Computed values

When the gas-phase adduct of Zn(C$_{2}$H$_{5}$)$_{2}$ with N$_{2}$H$_{4}$ preceding protonolysis to Zn(NH$_{2}$NH)(C$_{2}$H$_{5}$) and C$_{2}$H$_{6}$ (singlet) is calculated with ωB97M-V//ωB97X-D3(BJ) (remark: not checked against measurements), the enthalpy at 298 K relative to the separated reactants is -42.9 kJ/mol.

When the reactant complex of the gas-phase ligand exchange AlH(CH3)2 + SiH2I2 → AlH(CH3)I + SiH2ICH3 (singlet) is calculated with PW6B95-D3(BJ)//ωB97X-D3(BJ) (remark: not checked against measurements), the enthalpy at 298 K relative to the separated reactants is -31.8 kJ/mol.